First-principles data

Nb2TaMo5W (Cm) was studied in DFT (PBEsol), where its calculated bandgap equals 0.00 eV.